| Compound | Symmetry | System | Theory | Remark | Result |
|---|---|---|---|---|---|
| tetragonal MgRuGa(110) | I4mm | 6.7 Å thick | PET-MAD-S 1.6 (machine-learned potential) | - | surface formation energy 1.62 J/m^2 |
| orthorhombic W$_3$MoSi$_8$ | Cmmm | silicon-site aluminum (Al$_\text{Si}$) (next to 1 Mo, 5 Si and 4 W), 1 out of 16 | r²SCAN | - | a-axis length 6.420 Å; unit-cell edge length b 15.72 Å; unit-cell parameter c 3.212 Å; avg. dopant–NN distance (10 neighbors) 2.633 Å; atomic volume change ΔΩ/Ω$_0$ 0.607 % |
| monoclinic Pb$_3$SnSSe$_3$ | Cm | - | PET-OMat-S (machine-learned potential) | without LO-TO splitting | highest optical phonon frequency at Γ 172 cm^-1 |
| TiTa3W2N6 | P3m1 | - | LDA (VWN) | - | density of states within about 0.4 eV of the Fermi energy 0.376 states/eV per atom; largest local magnetic moment (spin contribution) 0.000 Bohr magnetons |
| tetragonal LuAgTe$_2$(001) | P-42$_1$m | 9.2 Å thick | r²SCAN | - | surface formation energy 0.36 J/m^2 |
| ZrAuZn2 | - | (110) film, about 9 Å thick, with Ga for the outermost Zn | PBEsol | - | WF 4.27 eV |
| trigonal B$_6$N$_3$P$_2$As | P3m1 | neutral arsenic vacancy (V$_\text{As}$), 48 atoms per supercell, pure elements as reference | PBEsol | - | formation enthalpy 1.59 eV |
| tetragonal Ca$_3$HfPd$_4$ | P4/mmm | - | HSE06 | doubtful | density of states within about 0.4 eV of the Fermi energy 0.413 states/eV per atom |
| Y5PtS4 | I4/mmm | (100) surface, 7.8 Å film | vdW-DF-cx | doubtful: it includes the strain energy of another functional's geometry | surface formation energy 1.48 J/m^2 |
| monoclinic Ge$_5$Te$_6$ | C2/m | germanium-site indium (In$_\text{Ge}$) (site 2 of 3), 1 out of 15 | r2SCAN+rVV10 | - | density of states within about 0.4 eV of the Fermi energy 0.410 states/eV per atom |
| rhombohedral Sc$_2$PbZrO$_6$ | R3 | - | EV93 | - | computed largest energy gap near the Fermi level 3.558 eV; computed gap between the highest occupied and lowest unoccupied levels 3.558 eV |
| monoclinic ZrNb$_2$Te$_6$ | C2/m | - | rVV10 | - | lowest optical phonon frequency at Γ (imaginary shown as negative) 49.55 cm^-1 |
| V5Au | Cmmm | - | WC | - | density of states within about 0.2 eV of the Fermi energy 0.954 states/eV per atom |
| monoclinic Sc$_6$GeTe$_3$S$_2$ | C2 | - | LDA | - | density of states within about 0.4 eV of the Fermi energy 0.519 states/eV per atom |
| HfNi6Sn | P4/mmm | neutral Sn-on-Hf antisite, 32-atom cell, from the pure elements | HSE06 | doubtful: it includes the strain energy of another functional's geometry | formation enthalpy 1.41 eV |
| tetragonal NaAg$_2$Cl$_3$(100) | I4/mmm | 7.8 Å thick | PBEsol | - | electron affinity (EA) 3.67 eV |